According to rev-vdW-DF2, the band of the bend of OH bonded to Si (the lower in wavenumber of 2 such; one mode per cell) at the reacting site after the step O-H* + SiMe3(NEt2) → O-SiMe2(NEt2)* + CH4 on α-cristobalite SiO2(101) with 4.9 single silanols per nm² (1.6 nm² cell) (remark: not checked against measurements; the product may have lower forms) has an infrared intensity per cell for polarization perpendicular to the surface of 1.2 km/mol.